Computed values

- underdense amorphous InGaZnO4 of density 5.24 g/cm³, Zn atom (bonded to 4 O at 1.87 to 2.10 Å), quenched structure 7, no defects: r2SCAN with semicore states (remark: such values missed their lab check; a learned potential made the glass) C_Q(⁶⁷Zn) -31.2 MHz